First-principles data

NbTiSi$_{2}$ [No. 38] by r2SCAN => bulk resistivity at room temperature 27.5 micro-ohm cm
Sc3Sb2S [P-3m1] by r2SCAN => bulk resistivity at room temperature 41.4 micro-ohm cm